r²SCAN+rVV10 gives SF6/β-Si3N4(0001) with 6.0 NH2 and 6.0 NH per nm² (coverage 0.67 × 10¹⁴ cm⁻², molecular state) a shortest nonbonded distance from adsorbate F to surface H of 2.59 Å and a largest change in S-F bond length on adsorption of -0.011 Å.
r²SCAN+rVV10 predicts that CF4 adsorbed on 4H-SiC(0001) with monolayer OH termination of the top Si atoms (coverage 1.02 × 10¹⁴ cm⁻², molecular state) (remark: an idealized termination) has a shortest nonbonded distance from adsorbate F to surface H of 2.32 Å and a largest change in C-F bond length on adsorption of 0.001 Å.
r²SCAN+rVV10 gives hexafluorobutadiene adsorbed on Si(100)-(2×1), with one NH2 and one H on each dimer, and every NH2 on the same side of the row (coverage 0.85 × 10¹⁴ cm⁻², molecular state) (remark: at best metastable, as a reacted form is lower in r2SCAN+rVV10) a shortest nonbonded distance from adsorbate F to surface H of 2.31 Å.
r²SCAN+rVV10 predicts that SF6 adsorbed on AlN(0001), with NH2 on three in four of the top Al atoms and NH3 on the rest (coverage 1.00 per nm², intact) (remark: the slab has an unscreened polarization field) has a shortest nonbonded distance from adsorbate F to surface H of 2.69 Å and a largest change in S-F bond length on adsorption of 0.004 Å.
r²SCAN+rVV10 gives SF6 adsorbed on TiN(111) whose next N layer is made up entirely of O, with one H per three O, attached to O (coverage 1.08 × 10¹⁴ cm⁻², molecular state) (remark: an idealized termination; at best metastable, as a reacted form is lower in r2SCAN+rVV10) a shortest nonbonded distance from adsorbate F to surface H of 2.48 Å and a largest change in S-F bond length on adsorption of -0.001 Å.